DFT results

r²SCAN+D3(BJ) predicts that a sheet of Zr4TaS10 (C2/m) (1 layer) has a density of states within about 0.2 eV of the Fermi level of 0.291 states/eV per atom.
HSE06 predicts that the (110) surface plane of AlNiPtMg (F-43m) (12.8 Å film) has a density of states within about 0.2 eV of the Fermi level of 0.392 states/eV per atom.
PBEsol predicts that the (001) surface plane of Zr2MgN3 (Pnma) (14.3 Å film) has a density of states within about 0.2 eV of the Fermi level of 0.209 states/eV per atom.
PBEsol predicts that the (10-10) surface of CaCu2Si (R-3m) (7.1 Å film) has a density of states within about 0.2 eV of the Fermi level of 0.317 states/eV per atom.
HSE06 gives Ag3Te2 (P-421m) a density of states within about 0.2 eV of the Fermi level of 0.631 states/eV per atom.
PBEsol predicts that the (101) surface plane of Cu2La3 (I4/mmm) (7.1 Å film) has a density of states within about 0.2 eV of the Fermi level of 1.146 states/eV per atom.
PBEsol gives the (110) surface plane of AuPd3Fe2 (P4/mmm) (3.9 Å film) a density of states within about 0.2 eV of the Fermi level of 0.918 states/eV per atom, a spin polarisation near the Fermi level of -63.80 % and a largest spin moment on one atom of 3.164 μB.
r²SCAN+D3(BJ) predicts that the (100) surface plane of Au5Hf (Cmmm) (13.0 Å film) (remark: doubtful) has a density of states within about 0.2 eV of the Fermi level of 0.434 states/eV per atom.
r²SCAN+SOC gives the (100) surface plane of TiZr5C6 (C2/m) (13.8 Å film) a density of states within about 0.2 eV of the Fermi level of 0.127 states/eV per atom.
LDA gives the (10-10) surface of MgYAl (P-62m) (12.6 Å film) a density of states within about 0.2 eV of the Fermi level of 0.743 states/eV per atom.
HSE06 gives a (11-20) film of Ni2CuIn2 (about 8 Å thick (on the ordered crystal's own axes), with Ag for the outermost In) (remark: doubtful) a density of states within about 0.2 eV of the Fermi level of 0.323 states/eV per atom.
MS-PBEl predicts that the (11-20) surface of InAuCuBi (P3m1) (4.3 Å film) (remark: doubtful) has a density of states within about 0.2 eV of the Fermi level of 0.575 states/eV per atom.
HSE06 gives the (11-20) surface of RhNi2Te6 (P-31m) (10.1 Å film) a density of states within about 0.2 eV of the Fermi level of 0.303 states/eV per atom.
r2SCAN predicts that the (101) surface of Y5RhAu4 (P4/mmm) (10.3 Å film) (remark: doubtful) has a density of states within about 0.2 eV of the Fermi level of 0.706 states/eV per atom.
LDA gives FePt4Ni4 (I4/mmm) a density of states within about 0.2 eV of the Fermi level of 1.093 states/eV per atom, a spin polarisation near the Fermi level of -21.31 % and a largest spin moment on one atom of 2.872 μB.
HSE03 gives the (001) surface plane of AgSr4 (I4/m) (6.0 Å film) (remark: doubtful) a density of states within about 0.2 eV of the Fermi level of 0.992 states/eV per atom.
PBEsol gives Al4CoRh2Ir (R-3m) a density of states within about 0.2 eV of the Fermi level of 0.394 states/eV per atom.
r²SCAN+rVV10 predicts that the (100) surface plane of Ni2Pt4Fe3 (C2/m) (7.8 Å film) has a density of states within about 0.2 eV of the Fermi level of 0.687 states/eV per atom and a largest spin moment on one atom of 3.322 μB.
HSE06 gives the (010) surface of Au4CuGa (Cmmm) (16.3 Å film) a density of states within about 0.2 eV of the Fermi level of 0.225 states/eV per atom.
LDA gives the (110) surface plane of VZr2N2 (C2/m) (8.2 Å film) a density of states within about 0.2 eV of the Fermi level of 0.646 states/eV per atom.
AM05 predicts that the (101) surface plane of MoSi2-type PdTi2 (11.8 Å film) has a density of states within about 0.2 eV of the Fermi level of 1.020 states/eV per atom.
HSE12s predicts that the (001) surface plane of NbZr4C4 (I4/m) (9.3 Å film) has a density of states within about 0.2 eV of the Fermi level of 0.365 states/eV per atom.
r2SCAN predicts that the (100) surface of SrAu2Al2 (I4/mmm) (4.3 Å film) has a density of states within about 0.2 eV of the Fermi level of 0.817 states/eV per atom.
PBEsol gives the (100) surface plane of GaNi2La2 (Cmmm) (3.9 Å film) a density of states within about 0.2 eV of the Fermi level of 0.876 states/eV per atom.
TASK gives RuWNbTa (F-43m) (remark: doubtful) a density of states within about 0.2 eV of the Fermi level of 0.381 states/eV per atom.
TM predicts that the (010) surface of Sc3Hf2ZrN6 (C2/m) (9.5 Å film) has a density of states within about 0.2 eV of the Fermi level of 0.490 states/eV per atom.
r2SCAN predicts that a slab model of the (111) surface of Mn3Sb (about 9 Å thick, with Rh for the outermost Mn) has a density of states within about 0.2 eV of the Fermi level of 0.810 states/eV per atom, a spin polarisation near the Fermi level of 37.00 % and a largest spin moment on one atom of 3.181 μB.
PBEsol+SOC gives AlLa2Si (Amm2) a density of states within about 0.2 eV of the Fermi level of 0.930 states/eV per atom and a mean Fermi velocity of 2.604 10⁵ m/s.
HSE06 gives Mo2Ge3 (C2/m) a density of states within about 0.2 eV of the Fermi level of 0.340 states/eV per atom.
r2SCAN predicts that the (010) surface of Sr4Ca3Au2 (C2/m) (8.3 Å film) has a density of states within about 0.2 eV of the Fermi level of 0.884 states/eV per atom.
HSE03 predicts that the (100) surface of TaW6 (I4/mmm) (6.3 Å film) has a density of states within about 0.2 eV of the Fermi level of 0.669 states/eV per atom.
r²SCAN+SOC predicts that the (001) surface plane of Ta4HfC5 (I4/m) (8.9 Å film) (remark: doubtful) has a density of states within about 0.2 eV of the Fermi level of 0.261 states/eV per atom.